{"formula": "amorphous Ge5S46Te44Se5", "xc": "r2SCAN+rVV10", "remark": "a learned potential made the glass", "density [g/cm³]": 4.226, "Young's modulus [GPa]": 16.1, "mean coordination": 2.22, "mean bond length [Å]": 2.464, "formation energy [eV/atom]": 0.0709}
{"formula": "Co44Fe37B19 metallic glass", "xc": "r2SCAN", "remark": "a learned potential made the glass", "density [g/cm³]": 7.895, "mean coordination": 12.3, "mean bond length [Å]": 2.446, "formation energy [eV/atom]": 0.0147}
{"formula": "a-Si60N40 (at.%, ρ = 2.467 g/cm³)", "xc": "r2SCAN", "remark": "a learned potential made the glass", "static dielectric constant": 11.6}
{"formula": "amorphous Si72La28 oxynitride with 16% N", "xc": "a learned potential", "density [g/cm³]": 3.692, "number density [atoms/nm³]": 70.28, "mean coordination of the cations": 4.846}
{"formula": "a-Si35C30H35 (at.%, ρ = 2.378 g/cm³)", "xc": "r2SCAN with HSE06's shift", "remark": "a learned potential made the glass; this method failed a lab check: refractive index", "refractive index at 633 nm": 2.455}
{"formula": "Zr54Ni46 metallic glass", "xc": "r2SCAN", "remark": "a learned potential made the glass", "density [g/cm³]": 7.424, "mean coordination": 12.2, "mean bond length [Å]": 2.903, "formation energy [eV/atom]": -0.285}
{"formula": "amorphous Si54Ge46 oxide", "xc": "r2SCAN+rVV10", "remark": "a learned potential made the glass", "density [g/cm³]": 2.829, "Young's modulus [GPa]": 55.3, "mean coordination of the cations": 4.02, "mean bond length [Å]": 1.678, "formation energy [eV/atom]": -2.40}
{"formula": "Co44Fe37Zr19 metallic glass", "xc": "r2SCAN", "remark": "a learned potential made the glass", "density [g/cm³]": 7.900, "mean coordination": 12.5, "mean bond length [Å]": 2.675, "formation energy [eV/atom]": -0.0245}